amorphous La₀.₅Sm₀.₅O₁.₀₉N₀.₂₇/Si interface | r2SCAN with hybrid band edges (remark: a learned potential made the glass; this method failed its lab check; 4f levels left out) | conduction band offset (La₀.₅Sm₀.₅O₁.₀₉N₀.₂₇ relative to Si): 1.211 eV | valence band offset (hole barrier): 1.074 eV
ZnO (0001)/Ag₃In interface | r2SCAN with HSE06 band edges (remark: this method failed its lab check) | electron injection barrier: -0.15 eV | hole injection barrier: 2.65 eV
Ru(0001) on Mg2SiO4(100) (olivine structure) | r2SCAN+rVV10 with HSE06 band edges | electron injection barrier: 3.54 eV
B2 ErMg (110) on top of orthorhombic InGaN₂ (100) [wurtzite (11-20)] | r2SCAN+rVV10 with HSE06 band edges (remark: this method failed a lab check: a barrier's change between two metals on one substrate; 4f levels left out) | electron injection barrier: -0.33 eV | hole injection barrier: 1.92 eV
P6322 Ni3N(0001) on P63/mmc TlInS2(0001) | r2SCAN+rVV10 with HSE06 band edges (remark: this method failed a lab check: a barrier's change between two metals on one substrate) | electron injection barrier: 0.04 eV | hole injection barrier: 0.74 eV
monolayer MoTe2 on Sn(100) | r2SCAN+rVV10 with HSE06 band edges (remark: this method failed a lab check: a barrier's change between two contacts, against spectra) | electron injection barrier: 0.501 eV | hole injection barrier: 0.875 eV
GaN (101̄0)/ScZn₁₂ interface | r2SCAN with HSE06 band edges (remark: this method failed its lab check) | electron injection barrier: 1.11 eV | hole injection barrier: 2.04 eV
orthorhombic PtGe₂ (110) on top of half-Heusler LiAlSi (110) | r2SCAN+rVV10 with HSE06 band edges (remark: this method failed a lab check: a barrier's change between two metals on one substrate) | electron injection barrier: 0.22 eV | hole injection barrier: 0.25 eV
4H-SiC (0001̄)/TiTe interface | r2SCAN with HSE06 band edges (remark: this method failed its lab check) | electron injection barrier: 0.78 eV | hole injection barrier: 2.35 eV
Si (110)/YB₂ interface | r2SCAN with HSE06 band edges (remark: this method failed its lab check) | electron injection barrier: 0.45 eV | hole injection barrier: 0.67 eV
rhombohedral LiPb (101̄1) on top of cubic BP (110) | r2SCAN+rVV10 with HSE06 band edges (remark: this method failed a lab check: a barrier's change between two metals on one substrate) | electron injection barrier: 1.03 eV | hole injection barrier: 0.92 eV
cubic CoSi₂ (111) on top of rhombohedral YOF (0001) | r2SCAN+rVV10 with HSE06 band edges (remark: this method failed a lab check: a barrier's change between two metals on one substrate) | electron injection barrier: 2.67 eV | hole injection barrier: 3.99 eV
Si (001)/PtSi interface, with F segregation | r2SCAN with HSE06 band edges (remark: this method failed its lab check) | electron injection barrier: 0.72 eV | hole injection barrier: 0.40 eV
ML MoS₂ on a VTe₂ electrode | r2SCAN+rVV10 with HSE06 band edges (remark: this method failed a lab check: a barrier's change between two contacts, against spectra) | electron injection barrier: 0.719 eV | hole injection barrier: 1.359 eV
GaN (0001)/PdH interface | r2SCAN with HSE06 band edges (remark: this method failed its lab check) | electron injection barrier: 1.70 eV | hole injection barrier: 1.45 eV
Ta (110) bonded to ThO₂ (110) | r2SCAN+rVV10 with HSE06 band edges | electron injection barrier: 1.96 eV